RPBE on rescaled rev-vdW-DF2 geometries predicts that subsurface interstitial H under the stepped Rh(211) surface (the most weakly bound atom of an adsorbed layer of 15.5 H atoms/nm² (11 per cell), with the others left on the surface, most stable site 2.15 to 4.3 Å deep) (remark: the same calculation in rev-vdW-DF2 missed its lab check on pure metals) has a relative energy (on-surface hydrogen taken as zero) of 0.58 eV.